Q: What does DFT (r2SCAN) give for Ba4Cu5O14PdY2 (space group Fmmm)?
A: The Pd magnetic moment is 0.23 μ_B.

Task: estimate the r²SCAN+rVV10 result for Ba2(CN2)ICl (space group Cm).
Answer: average partial charge on barium by Bader partitioning 1.58 e, average partial charge on carbon by Bader partitioning 1.68 e, average partial charge on nitrogen by Bader partitioning -1.63 e, average partial charge on iodine by Bader partitioning -0.76 e and average partial charge on chlorine by Bader partitioning -0.82 e

Q: What does DFT (r2SCAN) give for AgGa intermetallic (space group Pnma)?
A: The dNN(Ag–Ga) is 2.72 angstrom.

Q: What does DFT (r2SCAN) give for PrRu4B4 (praseodymium ruthenium boride) (space group I4_1/acd)?
A: The 5d-projected local density of states at the Fermi level per eV per praseodymium atom is 0.46, the 4d-projected local density of states at the Fermi level per eV per ruthenium atom is 1.25 and the 2p-projected local density of states at the Fermi level per eV per boron atom is 0.22.